demicheleite-(Cl) (BiSCl)
functional: PBE+D3
directionally averaged hole effective mass (harmonic mean): 0.695 m0

Al2NP (P-6m2)
functional: r²SCAN+D3(BJ)
directionally averaged hole effective mass (harmonic mean): 1.201 m0

Ti2SrPbO6 (P4/mmm), under 20 GPa
functional: WC
directionally averaged hole effective mass (harmonic mean): 0.456 m0

Y2MgS4 (P-6m2)
functional: GGA-PBE
directionally averaged hole effective mass (harmonic mean): 1.928 m0
Hill-averaged shear modulus G_H: 8.12 GPa
E_VRH: 23.18 GPa
C11: 59.82 GPa
C12: 51.61 GPa

NaLuSSe (I41md), +0.5% uniaxial deformation along [110]
functional: GGA-PBE
directionally averaged hole effective mass (harmonic mean): 0.528 m0
E_strain: 0.150 meV per atom
applied uniaxial stress (σ > 0 for tension): 0.416 GPa

ordered Ge0.1875Si0.8125 (Cm), -2% uniaxial deformation along [100]
functional: AM05
directionally averaged hole effective mass (harmonic mean): 0.195 m0

ordered Cd0.5Mg0.5Te (P3m1), -0.8% biaxial strain parallel to (0001)
functional: GGA-PBEsol
directionally averaged hole effective mass (harmonic mean): 0.285 m0
E_strain: 0.999 meV per atom
average in-plane stress (tensile positive): -0.540 GPa

Th2CeO6 (Immm), +0.8% uniaxial strain along [001]
functional: GGA-PBEsol
remark: doubtful
directionally averaged hole effective mass (harmonic mean): 1.231 m0

MgZnO2 (P3m1), +1% biaxial strain in the (0001) plane
functional: WC
directionally averaged hole effective mass (harmonic mean): 0.801 m0

ordered In0.75Al0.25P0.25As0.75 (R3m), -0.75% biaxial strain parallel to (0001)
functional: DFT-LDA
directionally averaged hole effective mass (harmonic mean): 0.066 m0
E_strain: 1.279 meV per atom
average in-plane stress (tensile positive): -1.051 GPa

ordered Sc0.75In0.25N (C2/m), -1.5% biaxial strain parallel to (001)
functional: GGA-PBEsol
directionally averaged hole effective mass (harmonic mean): 0.406 m0
E_strain: 7.812 meV per atom
average in-plane stress (tensile positive): -7.145 GPa

ordered Mg0.8Cd0.2O (Immm)
functional: GGA-PBE
remark: doubtful: the cell isn't fully relaxed
directionally averaged hole effective mass (harmonic mean): 1.844 m0